isolated slab with 8 metal-atom layers built from bulk P21/c HfO$_2$ in the (110) orientation, 1 NH$_3$ adsorbed on each surface per 38 Å² cell by r2SCAN on r2SCAN+rVV10 geometries (remark: not checked against measurements; sensitive to the arrangement of H) => magnitude of the vacuum-level step across the film 0.00 eV
isolated slab with 8 metal-atom layers built from bulk P21/c ZrO$_2$ in the ($\bar{1}$11) orientation, 4 H$_2$O adsorbed on each surface per 44 Å² cell by PBEsol on r2SCAN+rVV10 geometries (remark: not checked against measurements; some molecules are loosely bound and turn easily; sensitive to the arrangement of H) => magnitude of the vacuum-level step across the film 0.05 eV
isolated slab with 5 metal-atom layers built from bulk P21/c Hf$_{0.5}$Zr$_{0.5}$O$_2$ in the ($\bar{1}$11) orientation, alternating Hf/Zr layers, coverage of 1 HF per 44 Å² surface cell on each side by LDA on r2SCAN+rVV10 geometries (remark: not checked against measurements; sensitive to the arrangement of H) => magnitude of the vacuum-level step across the film 0.08 eV
a free-standing (100) film of 6 cation layers cut from brookite (Pbca) TiO2, indexed on a 9.2 × 5.4 × 5.1 Å cell, with 3 H2O taken up on each face per 28 Å² cell by r2SCAN on r2SCAN+rVV10 geometries (remark: not checked against measurements; some molecules are loosely bound and turn easily; sensitive to the arrangement of H) => magnitude of the vacuum-level step across the film 0.02 eV
freestanding (101)-oriented rutile SnO$_2$ (P42/mnm) film 6 cation layers thick, 1 HF adsorbed on each surface per 27 Å² cell by r2SCAN+rVV10 (remark: not checked against measurements; sensitive to the arrangement of H) => magnitude of the vacuum-level step across the film 0.00 eV, ionisation energy change ΔIE from the bare film (bulk band-edge reference, two-face average) 0.61 eV
a free-standing (10-10) film of 6 cation layers cut from wurtzite (P63mc) ZnO, 2×1 cell, with 3 H2O taken up on each face per 34 Å² cell by r2SCAN+rVV10 (remark: not checked against measurements; some molecules are loosely bound and turn easily; sensitive to the arrangement of H) => magnitude of the vacuum-level step across the film 0.01 eV, ionisation energy change ΔIE from the bare film (bulk band-edge reference, two-face average) -0.13 eV
isolated slab of 6 cation layers cut parallel to the (100) plane of β-Ga$_2$O$_3$ (space group C2/m), Miller indices referred to a 12.2 × 3.0 × 5.8 Å cell, 2×1 surface cell, 2 H$_2$O adsorbed per 35 Å² cell on each surface by r2SCAN+rVV10 (remark: not checked against measurements; sensitive to the arrangement of H) => magnitude of the vacuum-level step across the film 0.41 eV, ionisation energy change ΔIE from the bare film (bulk band-edge reference, two-face average) -1.11 eV